{"compound": "tetragonal SnAg8", "space_group": "I4/mmm", "method": "DFT-PBEsol", "bulk modulus B [GPa]": 111}
{"compound": "monoclinic Sn3AuCuAg2Pd5", "space_group": "Cm", "method": "PET-MAD-S 1.6 (machine-learned potential)", "bulk modulus B [GPa]": 107}
{"compound": "monoclinic Zn2Cd2S3Se", "space_group": "Cm", "method": "DFT-r2SCAN", "bulk modulus B [GPa]": 65}
{"compound": "monoclinic WNb2Si4Ge2", "space_group": "C2", "method": "DFT-r2SCAN", "bulk modulus B [GPa]": 187}
{"compound": "tetragonal FeTa5", "space_group": "P4/mmm", "method": "SevenNet-l3i5 (machine-learned potential)", "bulk modulus B [GPa]": 221}
{"compound": "tetragonal Al5Co4Ir", "space_group": "P4/mmm", "method": "DFT-PBEsol", "bulk modulus B [GPa]": 204}
{"compound": "tetragonal Mo2Ta3", "space_group": "I4/mmm", "method": "DFT-PBEsol", "bulk modulus B [GPa]": 237}
{"compound": "triclinic Ag2HPS4", "space_group": "P1", "method": "PET-OMat-S (machine-learned potential)", "bulk modulus B [GPa]": 20}
{"compound": "Cu3AuAg2In4Sn2", "space_group": "Fmm2", "method": "PET-OMAD-S (machine-learned potential)", "bulk modulus B [GPa]": 76}
{"compound": "CoMg8", "space_group": "P-62m", "method": "PET-OMat-S (machine-learned potential)", "bulk modulus B [GPa]": 36}
{"compound": "monoclinic Mg6Te5Se", "space_group": "C2/m", "method": "DFT-r2SCAN", "bulk modulus B [GPa]": 52}
{"compound": "monoclinic Hg3Zn2SeTe4", "space_group": "C2", "method": "PET-OMat-S+D3(BJ) (machine-learned potential)", "bulk modulus B [GPa]": 44}
{"compound": "monoclinic Al3GaIn4Sb8", "space_group": "Cm", "method": "DFT-PBEsol", "bulk modulus B [GPa]": 48}
{"compound": "cubic BiAgSr2", "space_group": "Fm-3m", "method": "DFT-PBEsol", "bulk modulus B [GPa]": 36}
{"compound": "cubic AgZn", "space_group": "Fd-3m", "method": "DFT-HSE06", "bulk modulus B [GPa]": 88}
{"compound": "tetragonal PtCo2Fe13", "space_group": "P4/mmm", "method": "DFT-PBEsol", "bulk modulus B [GPa]": 204}
{"compound": "Mg6STe3Se2", "space_group": "C2/m", "method": "PET-OMat-S (machine-learned potential)", "bulk modulus B [GPa]": 52}
{"compound": "orthorhombic Cu4NiCo3", "space_group": "Fmm2", "method": "EAM (force field)", "bulk modulus B [GPa]": 140}
{"compound": "monoclinic Al2Ga3InN4P2", "space_group": "C2", "method": "SevenNet-l3i5 (machine-learned potential)", "bulk modulus B [GPa]": 109}
{"compound": "K4Si2AsP3", "space_group": "Cm", "method": "DFT-PBEsol", "bulk modulus B [GPa]": 26}
{"compound": "Cd5SeTe4", "space_group": "I-4m2", "method": "DFT-PBEsol", "bulk modulus B [GPa]": 43}
{"compound": "α-Ta2C", "method": "MACE-MPA-0 (machine-learned potential)", "bulk modulus B [GPa]": 296}
{"compound": "rhombohedral Co9Y2Lu", "space_group": "R-3m", "method": "SevenNet-0 (machine-learned potential)", "bulk modulus B [GPa]": 111}
{"compound": "TaNbVO6", "space_group": "Cm", "method": "SevenNet-l3i5 (machine-learned potential)", "bulk modulus B [GPa]": 108}
{"compound": "triclinic Cd2Zn3S4Se", "space_group": "P1", "method": "Stillinger-Weber (force field)", "bulk modulus B [GPa]": 72}
{"compound": "tetragonal PbMgP2", "space_group": "I-42d", "method": "PET-OMat-S+D3(BJ) (machine-learned potential)", "bulk modulus B [GPa]": 52}
{"compound": "tetragonal Ag5MgCa", "space_group": "I-4m2", "method": "PET-OMat-S (machine-learned potential)", "bulk modulus B [GPa]": 63}
{"compound": "orthorhombic SnAuSb", "space_group": "Pbca", "method": "PET-OMAD-S (machine-learned potential)", "bulk modulus B [GPa]": 77}
{"compound": "orthorhombic Hg2CdS3", "space_group": "Cmc21", "method": "DFT-PBEsol", "bulk modulus B [GPa]": 60}
{"compound": "monoclinic In2Zn2AgNaS6", "space_group": "Pm", "method": "DFT-PBEsol", "bulk modulus B [GPa]": 57}
{"compound": "rhombohedral Al3WHf2", "space_group": "R-3m", "method": "MACE-MPA-0 (machine-learned potential)", "bulk modulus B [GPa]": 146}
{"compound": "monoclinic MgSr8Ba2", "space_group": "C2/m", "method": "PET-MAD-S 1.6 (machine-learned potential)", "bulk modulus B [GPa]": 13}